1. C14 Cu2Cd, (0001) top surface, current along [11-20], single crystal with fully diffuse surfaces: r²SCAN + a Boltzmann size-effect model (remark: not checked against measurements; its bulk resistivity comes from a calculation that missed its lab check) thin-film resistivity at 295 K and 5 nm thickness 11.7 μΩ·cm, thin-film resistivity at 295 K and 10 nm thickness 9.15 μΩ·cm, thin-film resistivity at 295 K and 20 nm thickness 7.74 μΩ·cm
2. InGaZnO4 (amorphous), Zn atom (bonded to 4 O; 2.76 Å from the defect) at interstitial H (charge +1; as a hydroxyl; nearest metals Ga at 2.5 Å, In at 2.6 Å, In at 2.8 Å, Zn at 2.8 Å and Ga at 2.8 Å): r2SCAN (remark: such values missed their lab check; a learned potential made the glass) ⁶⁷Zn quadrupole coupling C_Q (eQV_zz/h) -27.8 MHz, EFG tensor asymmetry 0.75